First-principles data

Tl2Ca3O6 [#55] by hybrid DFT (HSE06) → theoretical minimum vertical gap between the valence and conduction bands 1.80 eV
PbHgS [#11] by r²SCANh → theoretical minimum vertical gap between the valence and conduction bands 1.65 eV, theoretical electronic band gap Eg with SOC included 1.08 eV, ρ_calc 7.92 g/cc, energy relative to competing phases 118 meV/atom